[hybrid HSE06, at 300 K with vibrations] monoclinic PrEu₂TaO₆ [P2₁/c, #14]: volume at 300 K with vibrations by HSE06 = 14.99 Å³ per atom
[r2SCAN meta-GGA] orthorhombic Sc₂B₃ [Cmcm, #63]: formation energy = -0.77 eV/atom
[the Boltzmann equation for a metal (on r2SCAN's electron-phonon coupling, with PBEsol's spin-orbit correction)] rhombohedral SrHfZr₂N₄ [R3m, #160]: mean free path of electrons at 300 K in r2SCAN, with any correction for spin-orbit coupling = 6.5 nm, phonon-limited resistivity at 300 K in r2SCAN, with any correction for spin-orbit coupling = 33.31 μΩ cm, resistivity at 300 K of a square wire 8 nm wide in r2SCAN, with any correction for spin-orbit coupling = 50.6 μΩ cm, Drude lifetime of the electrons at 300 K in r2SCAN, with any correction for spin-orbit coupling = 6.7 fs, ratio of the highest to the lowest resistivity by direction = 1.07, phonon-limited resistivity at 300 K along the best direction = 32.60 μΩ cm
[r2SCAN meta-GGA] orthorhombic Sc₂MgB₆ [Cmmm, #65]: shear modulus = 178 GPa, Young's modulus = 403 GPa
[r2SCAN+U] rhombohedral ZrTiV₂O₆ [R3, #146]: bulk modulus = 175 GPa
[r2SCAN+rVV10] AgPb3 [P4/mmm], (001) surface: surface energy = 0.57 J/m2
[r2SCAN meta-GGA] rhombohedral SrErS₂ [R-3m, #166] (remark: 4f levels left out): calculated band gap = 0.00 eV
[HSE06 hybrid DFT] cubic Pt₂In₂O₇ [Fd-3m, #227]: magnetic moment = 0.00 μB/atom
[r2SCAN meta-GGA] rhombohedral MgMo₆O₁₂ [R-3, #148]: volume = 11.9 Å³/atom
[Meep, on r2SCAN] cubic ScAgSn [F-43m, #216], gap: HSE06, wavelength: 365, period: 100, width: 30, height: 150: wire-grid extinction ratio at 365 nm = 31.3 dB, wire-grid transmittance at 365 nm = 65 %
[at 0 K, r2SCAN+rVV10] chalcopyrite silver gallium diselenide: largest clamped Pockels coefficient r = 4.28 pm/V, largest clamped n³r = 92.2 pm/V, clamped n³r over the permittivity along the field in the best direction = 8.83 pm/V
[r2SCAN meta-GGA] SrMg₂ Laves phase: magnetic moment = 0.00 μB/atom